Task: estimate the transition-state theory on rev-vdW-DF2//r2SCAN+rVV10 result for the reaction Ru(chd)(CO)3 → Ru(chd)(CO)2* + CO (Ru(chd)(CO)3 = tricarbonyl(1,3-cyclohexadiene)ruthenium) at a full inhibitor layer of (dimethylamino)trimethylsilane (bound by SiMe3(NMe2) + H* → SiC3H9* + C2H7N; 2.8 per nm²) on amorphous SiO2 with 4.1 OH/nm² (1.45 nm² supercell, gas pressure 10 Pa) (remark: not checked against measurements; from a constrained structure, not a true saddle; one patch of a glass that a learned potential made; the slab has a lower form; with estimated vibrations).
Answer: Arrhenius activation energy of the reaction from the adsorbed state (250 °C) 2.22 eV, log10 of the rate constant of the reaction from the adsorbed state in s⁻¹ (250 °C) -7.5 and log10 of the reaction probability per collision (250 °C) -22.3